tetragonal Cd₃Be₁₁Te₁₄ (P4̄m2)
functional: HSE06
calculated Eg (direct): 2.33 eV